Simulation summary

- IrPdCuGa (F-43m), (110)-oriented surface, t_film = 6.3 Å: HISS average DOS within approximately ±0.2 eV of the Fermi level 0.419 states/eV per atom
- WMoSSe3 (P21/m): r²SCAN+D3(BJ) cell length a 5.655 angstrom, cell parameter along the b axis 3.268 angstrom, unit cell dimension c 12.93 angstrom
- Ti5Rh4Pt (P4/mmm), (101)-oriented surface, t_film = 8.6 Å: r2SCAN mean distance to the closest neighbouring atom 2.541 angstrom, slab thickness d between the centres of the outermost atoms 7.553 angstrom, minimum nearest-neighbour distance 2.497 angstrom
- In3Se4 (R-3m), sheet, 2 layers: r²SCAN+D3(BJ) average DOS within approximately ±0.2 eV of the Fermi level 0.161 states/eV per atom